Calculated properties

When La2Zn6Ge3 (10-10) in P-62m (top layer Ge, then La) is calculated with r2SCAN, the vertical relaxation of surface germanium (negative towards the centre of the slab) is 0.05 Å.

We ran r²SCAN+rVV10 on the (10-1) surface of SnSbSe3 in P21/m (ending in Se over Sb, Se, Se, Sn and Se) and found that its vertical relaxation of surface selenium (negative towards the centre of the slab) is -0.01 Å.

When Nb5Ni4P4 (110) in I4/m (top layer Ni, then NbNiP) is calculated with r2SCAN, the vertical relaxation of surface nickel (negative towards the centre of the slab) is -0.29 Å.

When Rb2AgAsS4 (001) in P-1 (top layer Ag, then 2 S) is calculated with r²SCAN+rVV10, the vertical relaxation of surface silver (negative towards the centre of the slab) is -0.93 Å.

When the (001) surface of TbCuS2 in P21/c (ending in half a plane of S over Cu) is calculated with r2SCAN, the vertical relaxation of surface sulfur (negative towards the centre of the slab) is -0.05 Å.

When the (111) surface plane of Sr(NO3)2 (strontium nitrate) in Pa-3 (top layer 3 O, then 3 O and 3 N) is calculated with r2SCAN, the vertical relaxation of surface oxygen (negative towards the centre of the slab) is -0.17 Å.

We ran r2SCAN on La3PdAl3Ge2 (10-10) in P-62m (top layer La, then Ge) and found that its vertical relaxation of surface lanthanum (negative towards the centre of the slab) is -0.03 Å.

When Ti3W (110) in Fm-3m (top layer Ti3W, then Ti3W) is calculated with r2SCAN, the vertical relaxation of surface titanium (negative towards the centre of the slab) is -0.05 Å and the vertical relaxation of surface tungsten (negative towards the centre of the slab) is -0.30 Å.

We ran r2SCAN on rock-salt tantalum carbide (110) in Fm-3m (top layer half a layer of TaC, then TaC) and found that its vertical relaxation of surface tantalum (negative towards the centre of the slab) is -0.26 Å and its vertical relaxation of surface carbon (negative towards the centre of the slab) is -0.03 Å.

When NdIrIn2 (100) in Cmcm (top layer NdIrIn2, then NdIrIn2) is calculated with r2SCAN, the vertical relaxation of surface neodymium (negative towards the centre of the slab) is -0.16 Å, the vertical relaxation of surface iridium (negative towards the centre of the slab) is -0.18 Å and the vertical relaxation of surface indium (negative towards the centre of the slab) is 0.08 Å.

We ran r2SCAN on Cs3MgH5 (110) in I4/mcm (top layer half a layer of Cs2H2, then Cs) and found that its vertical relaxation of surface cesium (negative towards the centre of the slab) is -0.25 Å and its vertical relaxation of surface hydrogen (negative towards the centre of the slab) is 0.02 Å.

We ran r2SCAN on Hf2Cd (103) in I4/mmm (top layer Hf2Cd, then Hf2Cd) and found that its vertical relaxation of surface hafnium (negative towards the centre of the slab) is -0.06 Å and its vertical relaxation of surface cadmium (negative towards the centre of the slab) is 0.10 Å.

We ran r2SCAN on Ir3Se8 (02-21) in R-3 (top layer 3 Se, then Se) and found that its vertical relaxation of surface selenium (negative towards the centre of the slab) is -0.05 Å.

We ran r²SCAN+U on Ni3Se4O10Cl2 (11-1) in C2/m (top layer Cl, then Ni) and found that its vertical relaxation of surface chlorine (negative towards the centre of the slab) is -0.05 Å.

When BaPtCd2 (100) in Cmcm (top layer BaPtCd2, then BaPtCd2) is calculated with r2SCAN, the vertical relaxation of surface barium (negative towards the centre of the slab) is -0.04 Å, the vertical relaxation of surface platinum (negative towards the centre of the slab) is -0.25 Å and the vertical relaxation of surface cadmium (negative towards the centre of the slab) is -0.06 Å.

We ran r2SCAN on ZrTi4N (20-1) in C2/c (top layer half a layer of N, then ZrTi4) and found that its vertical relaxation of surface nitrogen (negative towards the centre of the slab) is -0.37 Å.

We ran r2SCAN on Mo3Co2N (211) in P4_132 (top layer Mo, then 2 Mo) and found that its vertical relaxation of surface molybdenum (negative towards the centre of the slab) is -0.22 Å.

When BaCaFe4O8 (0001) in P-31m (top layer half a layer of Ca, then 3 O) is calculated with r²SCAN+U, the vertical relaxation of surface calcium (negative towards the centre of the slab) is -0.30 Å.

We ran r2SCAN on A15 V3Ir (100) (top layer half a layer of V, then V2Ir) and found that its vertical relaxation of surface vanadium (negative towards the centre of the slab) is -0.17 Å.

We ran r2SCAN on BaSrPd2P2 (10-12) in P-3m1 (top layer P, then Pd) and found that its vertical relaxation of surface phosphorus (negative towards the centre of the slab) is -0.26 Å.

We ran r2SCAN on Sr2RuIrO6 (10-11) in R-3 (top layer half a layer of Ru, then O) and found that its vertical relaxation of surface ruthenium (negative towards the centre of the slab) is -0.70 Å.

When CaZn2In (001) in Pmma (top layer In, then Ca) is calculated with r2SCAN, the vertical relaxation of surface indium (negative towards the centre of the slab) is 0.01 Å.

When CrTa2Se6 (40-1) in C2/m (top layer Se, then Ta) is calculated with r²SCAN+rVV10, the vertical relaxation of surface selenium (negative towards the centre of the slab) is -0.07 Å.

We ran r2SCAN on the (100) surface of Ta5Ni4P4 in I4/m (ending in P over Ta) and found that its vertical relaxation of surface phosphorus (negative towards the centre of the slab) is -0.03 Å.

When B2 ScPt (100) in Pm-3m (top layer half a layer of Pt, then Sc) is calculated with r2SCAN, the vertical relaxation of surface platinum (negative towards the centre of the slab) is -0.26 Å.

When ilmenite-type ZnMnO3 (10-17) (top layer O, then ZnO and Mn) is calculated with r²SCAN+U, the vertical relaxation of surface oxygen (negative towards the centre of the slab) is -0.15 Å.

We ran r2SCAN on ZrOs2 (10-10) in P6_3/mmc (top layer Zr2Os, then 2 Os) and found that its vertical relaxation of surface zirconium (negative towards the centre of the slab) is -0.10 Å and its vertical relaxation of surface osmium (negative towards the centre of the slab) is -0.04 Å.

When CaCuAuSi2 (112) in I-4m2 (top layer Si, then CaCuAu) is calculated with r2SCAN, the vertical relaxation of surface silicon (negative towards the centre of the slab) is 0.10 Å.

We ran r2SCAN on BaAgZn (0001) in P-6m2 (top layer half a layer of Ba, then AgZn) and found that its vertical relaxation of surface barium (negative towards the centre of the slab) is -0.26 Å.

We ran r2SCAN on the (001) surface of NiSi3P3 in P21 (ending in P over SiP) and found that its vertical relaxation of surface phosphorus (negative towards the centre of the slab) is 0.06 Å.

We ran r2SCAN on the (011) surface plane of KPO3NH3 (monopotassium phosphoramidate) in P2_1/c (top layer O, then OH) and found that its vertical relaxation of surface oxygen (negative towards the centre of the slab) is -0.06 Å.

When CaHg2 (0001) in P6/mmm (top layer half a layer of Hg, then Ca) is calculated with r2SCAN, the vertical relaxation of surface mercury (negative towards the centre of the slab) is -0.30 Å.